Calculated properties

Compound & Symmetry & Method & Formation energy from the elements [eV per atom] \\
\hline
hexagonal ordered Sc$_{0.875}$Ga$_{0.125}$N & P-6m2 & PET-OMAD-S (machine-learned potential) & -1.7 \\